Computed values

optB86b-vdW gives hexagonal Ta2Co3Si in P6_3/mmc a density of states within about 0.4 eV of the Fermi level of 1.015 states/eV per atom.
GAM gives Ba4AgAu2Bi in R-3m a density of states within about 0.4 eV of the Fermi level of 0.612 states/eV per atom.